Computed values

- gaseous RuI2(CO)2, name: dicarbonyldiiodoruthenium: PBE0-D3(BJ)//ωB97X-D3(BJ) (remark: not checked against measurements) vertical IE 8.42 eV, first adiabatic ionization energy 8.42 eV, electron affinity (adiabatic) 3.10 eV
- gas-phase reaction Si(OMe)3(Me-amd) → Si(OMe)2(Me-amd) + OMe, Me-amd: N,N'-dimethylacetamidinato: ωB97M-V//PBE0-D3(BJ) (remark: not checked against measurements) ΔH_diss(298 K) of the bond 457.7 kJ/mol, ΔG_rxn at 298 K and 1 bar 404 kJ/mol, ΔG_rxn at 500 K and 1 bar 365 kJ/mol, ΔG_rxn at 700 K and 1 bar 327 kJ/mol
- N on O's site in amorphous InGaZnO4 (cooled at 270 K/ps), at an O site originally bonded to Zn at 1.87 Å, Zn at 1.98 Å, In at 2.08 Å, In at 2.22 Å: HSE06 (relaxed in HSE06) (remark: a learned potential made the glass; not checked against measurements, and a related check on crystals missed; one site in one model) trap depth Ec − Et (0/−) 1.02 eV, trap level Et − Ev (0/−) 1.38 eV
- direct conversion of solid Co₂(CO)₈ into Co₂(CO)₈ vapor, molecular solid crystallizing in P21/m, primitive cell containing 4 formula units: rev-vdW-DF2 (remark: this method missed its lab check on differences between like compounds; probably too high, as the crystal has no thermal expansion or disorder) Δ_subS at 298 K and 1 bar 236 J/(mol K)
- gallium(III) arsenide (No. 216), ordered alloy with Cd substituting for 1 of 8 Ga atoms, charge-neutral Ga₇CdAs₈ cell with F4̄3m symmetry, under [111] uniaxial tensile stress, remaining stresses zero: RPBE true tensile stress at 14.1% strain 8.47 GPa, true tensile stress at 15% strain 8.47 GPa, true tensile stress at 15.6% strain 8.30 GPa, true tensile stress at 16.2% strain 6.84 GPa, true tensile stress at 17.5% strain 3.77 GPa
- a free-standing (100) film of 8 cation layers cut from tetragonal (P42/nmc) ZrO2, indexed on a 3.6 × 3.6 × 5.2 Å cell, with 1 × (O replaced by NH) on each face per 37 Å² cell: HSE06 on r²SCAN+rVV10 geometries (remark: not checked against measurements; it may have no barrier to the lower form; sensitive to the arrangement of H; only metastable; the k-mesh can miss a band edge) IP (average of both sides) 6.46 eV, depth of the conduction band minimum below the vacuum level, averaged over both faces 1.58 eV, theoretical bandgap energy (counting any surface states) 4.9 eV
- the aqueous oxidation of the Ge-Si bond of Ge(SiH3)2F-SiH3 (a cluster model of SiGe) by H2O2, 3 further explicit waters, etchant at 1 mol/L, multistep oxidation: ωB97M-V/SMD//B3LYP-D4 (remark: this method missed its lab check; ωB97M-V's barriers for Ge and SiGe are far above those from measured etch rates) gas-phase electronic contribution to ΔG‡ at 25 °C 12.4 kJ/mol, implicit solvation term in ΔG‡ (25 °C) 27.8 kJ/mol, zero-point energy contribution to the Gibbs free energy of activation at 25 °C 4.7 kJ/mol, thermal enthalpy contribution to ΔG‡ at 25 °C -3.9 kJ/mol, entropic component of the activation free energy (−TΔS, 25 °C) 61.9 kJ/mol
- Ti-substituted Hf₀.₅Zr₀.₅O₂ (monoclinic, P21/c) with a Ti cation fraction of 18.8%, stress-free, Hf₁₃Zr₁₃Ti₆O₆₄ SQS supercell, one configuration: r²SCAN+rVV10 effective number of nearest neighbors of Ti 5.7, mean bond length at Ti sites 1.998 Å, effective number of nearest neighbors of Hf 6.7, mean bond length at Hf sites 2.121 Å, effective number of nearest neighbors of Zr 6.7, mean bond length at Zr sites 2.132 Å